First-principles data

reaction Cu(hfac)(cod)* → Cu(cyclo[CCH2CH2CHCHCH2CH2CH])(hfac)* + H* on Al-terminated θ-CuAl2(001) precovered with 1.6 hfac per nm², 1.83 nm² cell, cod: 1,5-cyclooctadiene, hfac: hexafluoroacetylacetonate | rev-vdW-DF2 (remark: this method missed its lab check on clean surfaces' barriers; the surface itself rearranges; the layer rearranges into a higher form than its reference, and a lower one may exist; an adsorbed state may be short-lived; it may split as it lands; the barrier may be far too high, as the path may not begin at the reactant's lowest pose) | activation barrier from the adsorbed reactant 1.67 eV
gaseous Hf(SiH3)(NMe2)3, name: tris(dimethylamido)(silyl)hafnium | r2SCAN-D4//ωB97X-D3(BJ) (remark: not checked against measurements; the ion is at best metastable; a dipole-bound anion wouldn't show in this basis) | adiabatic electron affinity -0.14 eV
RuSi (Pm-3m, #221), Co interstitial defect | DFT-r2SCAN (remark: not checked against measurements; a structure wasn't relaxed in its final electronic state) | solution energy (against bulk Co) 5.82 eV
AlOs (Pm-3m, #221), Os-site In, rich limits set by the pure elements or spontaneous vacancies, ignoring other compounds | optB86b-vdW on r2SCAN geometries (remark: not checked against measurements) | solution energy (Os-rich, In from bulk In) 1.24 eV | solution energy (Al-rich, In from bulk In) 0.50 eV
amorphous SiO2 with 4.1 OH per nm², band of the Si-O stretch of OH bonded to Si (mixed with the bend of OH bonded to Si; motion of the slab's own bonds; one mode per cell) at the reacting site after the step O-H* + (O)2MoCl3* → (O)3MoCl2* + HCl (earlier: MoCl5 binds at O-H and loses Cl as HCl, then the grafted group loses Cl as HCl to another O-H), 1.5 nm² cell | DFT-PBEsol (remark: not checked against measurements; one small patch, and a learned potential made the glass; the product may have lower forms) | infrared intensity (per cell, field normal to the surface) 3.6 km/mol
sapphire (Al2O3), Al-site Ca complexed with Al-site Ga, charge 0, spin 1/2, about C1 symmetry, nucleus: Ga with 5 O at 1.84 to 2.10 Å, part of the defect, 2.3 Å from the atom with the most spin | r2SCAN on HSE06 geometries (remark: the isotropic part lacks core polarization; in a test radical the isotropic part was over 25% off the all-electron value) | isotropic ⁶⁹Ga hyperfine coupling a -59.4 MHz | axial ⁶⁹Ga hyperfine coupling b (A∥ = a + 2b) -1.50 MHz
non-crystalline Si3N4 with areal densities of 4.3 fluorine atoms/nm² and 4.3 NH groups/nm², etch step (*N)3SiF + FNO(g) → (*N)2SiF2 + *N(NO) (FNO breaking the Si-N back bond), at the Si that starts bonded to F at 1.58, N at 1.73, N at 1.77 and N at 1.80 Å, whose 1.77 Å bond breaks, 1.16 nm² cell | RPBE//r2SCAN+rVV10 (remark: not checked against measurements; one patch of a glass that a learned potential made; one site of one small amorphous model; the surface is metastable, as it has a lower form) | adsorption energy before reaction (negative if bound) -0.02 eV | reaction energy (from the separated reactants to the product, at the best site found) -0.56 eV
Al3Ti (I4/mmm, #139), random substitution of aluminum by titanium, D022 structure, 3.1 per 100 lattice sites, or 4% of the Al sites, begun with parallel moments | DFT-PBEsol (remark: relaxed without spin) | density of states at the Fermi level 0.50 states/(eV atom)
amorphous HfO2 with 6.7 OH/nm² after adsorption of 1.7 HCl/nm², reaction HCl(g) → HCl(surface, split or whole), 1.20 nm² cell | RPA@PBEsol//r2SCAN+rVV10 (remark: not checked against measurements; a rebuilt layer, which a real surface needn't reach; one patch of a glass that a learned potential made) | mean reaction energy (from zero up to this coverage) -1.44 eV
decomposition of AlCl3* to AlCl2* + Cl* on Al/Sc-terminated Al3Sc(111) preloaded with 3.0 (Cp)/nm², 2.03 nm² cell | r2SCAN+rVV10//rev-vdW-DF2 (remark: the same calculation in rev-vdW-DF2 missed its lab check on clean surfaces' barriers; the saddle has no imaginary mode on a rigid slab; the surface itself rearranges; may include a further rebuilding of the surface) | energy of the transition state relative to the gas-phase reactant -1.11 eV
cubic In2O3, In-site Mg complexed with O-site N, charge +1, spin 1/2, on the In site with 6 O at a mean 2.19 Å, about C1 symmetry, nucleus: O with 1 N at 1.37 Å and 1 Mg at 2.12 Å, 1.37 Å from the atom with the most spin | DFT-HSE06 | principal ¹⁷O hyperfine value (smallest in size) 15.0 MHz | principal ¹⁷O hyperfine value (middle in size) 18.7 MHz | principal ¹⁷O hyperfine value (largest in size) -109 MHz | core-polarization part of the isotropic ¹⁷O hyperfine coupling 34.2 MHz
a 5-atom Co cluster on bare rutile TiO2(110), unreacted with the surface | rev-vdW-DF2 (remark: the same calculation in r2SCAN+rVV10 missed its lab check; another search's cluster is lower in this method; depends on the slab's thickness) | energy of the heaped or upright form less the flat-lying form -0.84 eV